Computed values

the reaction Si3H8* → SiH3SiH2* + SiH3* on Si-terminated tetragonal MoSi2(112) precovered with 9.7 CO per nm², 1.24 nm² cell by harmonic transition-state theory on r2SCAN+rVV10//rev-vdW-DF2 (remark: the same calculation in rev-vdW-DF2 missed its lab check on clean surfaces' barriers; the layer has a lower arrangement that the search missed; the surface itself rearranges; counts from the reactant's rearranged layer; may include a further rebuilding of the surface; only an estimate, as no saddle converged) => log10 of the reactive sticking probability at 300 °C, assuming no blocking by the layer -24.4
monoclinic (P21/c) HfO2 with Sr on 3.12% of the cation sites, compensating vacancies on 1.56% of the O sites and uncompensated vacancies on 3.12% of the O sites, stress-free, one quasi-random Hf31SrO61 cell by HSE06 (remark: not checked against measurements) => average clamped static dielectric constant 17.3, one third of the trace of the optical dielectric tensor 4.54, lowest eigenvalue of the clamped static dielectric tensor 14.6, intermediate principal value of the clamped static dielectric tensor 17.9, highest principal static relative permittivity at constant strain 19.3